DFT results

When Ag4RhF7 (C2/m) is calculated with r2SCAN, the electron effective mass along the b axis is 0.29 m_0, the conduction-band effective mass 10° off the bc-plane normal is 11 m_0 and the effective electron mass at 10° to the c direction is 17 m_0. We ran r²SCAN+rVV10 on C10H10O2S2 (P21) and found that its electron effective mass along the b axis is 4.1 m_0, its conduction-band effective mass 2° off the bc-plane normal is 5.5 m_0 and its effective electron mass at 2° to the c direction is 16 m_0. When Na2Cu2PaSe4 (C2/m) is calculated with r2SCAN, the effective electron mass at 3° to the c direction is 1.0 m_0, the conduction-band effective mass 3° off the bc-plane normal is 10 m_0 and the electron effective mass along the b axis is 15 m_0. When In3ICl2 (I4/mmm) is calculated with r²SCAN+rVV10, the ab-plane effective electron mass is 0.39 m_0 and the effective electron mass in the c direction is 0.30 m_0.